Computed values

Q: What does r2SCAN+U give for NaFe₂(HPO₄)(PO₄) (#2) (for T = 300 K)?
A: The frequency below which heat is carried in 100 nm grains (50%) is 42 cm-1 and the frequency below which heat is carried in 100 nm grains (90%) is 153 cm-1.